RPBE at r2SCAN's lattice run on monoclinic ZrO2 [P21/c], Cl on O's site next to Sr on Zr's site, charge +3, at a 3-fold site of O, C1 symmetry finished: average Cl–O bond length (2 bonds of the defect Cl, 72-site supercell, single k-point) = 1.728 Å